Calculated properties

| Compound | Symmetry | Case | Method | Remark | Result |
|---|---|---|---|---|---|
| ordered Li2BaAs1.5P0.5 | No. 38 | - | DFT (PBEsol) | - | S-wave velocity of the polycrystalline material 2.902 km s⁻¹; elastic-constant Debye temperature T_D 344.0 K |
| In2MnZnF6 | Fm-3m | - | r2SCAN+rVV10 | - | largest atomic spin magnetic moment 4.416 Bohr magnetons |
| Bi2Ge3O9 | No. 176 | Ir-on-Ge substitution (IrGe), 1 in every 6 substituted | DFT (r2SCAN) | doubtful: two programs disagree under PBEsol | substitution energy 5.02 eV |
| ClF6K | No. 148 | S-on-Cl substitution (SCl), 1 in every 4 substituted | DFT (r2SCAN) | - | cell length a 7.285 Å; cell parameter along the c axis 7.199 Å; ΔV_atom/V_atom 0.023 % |
| ordered CaPt2Ga1.5Al0.5 | No. 115 | neutral vacancy on the Ca sublattice (VCa), 30-atom supercell | DFT (PBEsol) | - | mean density of states in a window of roughly ±0.4 eV centred on E_F 0.406 states/eV per atom |
| Na5InO4 | Pmmn | (010) surface, 3.8 Å film | DFT (PBEsol) | - | E_vac − E_VBM 3.55 eV |
| Mg2SiZn | - | (010) film, slab thickness of about 8 Å, indexed in the ordered cell, Mg atoms nearest the surface replaced with Ca | DFT (PBEsol) | - | avg. NN distance r_NN 2.610 Å; distance between the outermost atomic planes 7.113 Å; distance from a substituted site to the nearest host atom in the film 2.980 Å |
| Cu2HgS2Se2Si | No. 42 | In-on-Si substitution (InSi), 1 in every 4 substituted | hybrid DFT (HSE06) | - | theoretical max. energy gap near E_F 1.164 eV; theoretical energy gap between occupied and unoccupied states 0.000 eV |
| Au8Rh | No. 139 | - | DFT (PBEsol) | - | bulk modulus K 184 GPa |
| IrRhW2 | No. 139 | - | DFT (PBEsol) | - | single-crystal elastic constant C13 225.5 GPa; single-crystal elastic constant C33 588.7 GPa; single-crystal elastic constant C44 230.9 GPa; ν_H 0.266; longitudinal sound speed in the polycrystalline material 5.632 km s⁻¹; S-wave velocity of the polycrystalline material 3.180 km s⁻¹ |
| Os2Pd4Ru | No. 12 | - | DFT (LDA) | - | mean density of states in a window of roughly ±0.4 eV centred on E_F 1.065 states/eV per atom |
| Ag2Si4Y3 | No. 12 | - | DFT (r2SCAN) | - | mean density of states in a window of roughly ±0.4 eV centred on E_F 0.343 states/eV per atom |
| H2K2SSe | No. 1 | - | DFT (PBEsol) | - | V/N 32.6 Å³/atom |
| Cs3Cl2Br | P-3m1 | (10-10) surface, 12.8 Å film | SCAN | - | E_vac − E_VBM 5.35 eV |
| CaGePt | No. 157 | neutral Ca on the Pt site (CaPt) (next to 6 Ca and 3 Ge), 27-atom supercell, referenced to the pure elements | DFT (r2SCAN) | - | formation enthalpy 3.14 eV |
| PdAu3In | C2/c | Hg substituting for In, 1 in 6 | DFT (r2SCAN) | - | substitution energy 0.87 eV |